First-principles data

- rhombohedral Cd$_{3}$Zn$_{4}$S$_{3}$Te$_{4}$ in #160, Se$_\text{S}$ defect (site 2 of 3), substitution level 1/9: r2SCAN+D3(BJ)-ATM calculated widest gap near the Fermi level 0.363 eV, calculated gap between filled and empty levels 0.363 eV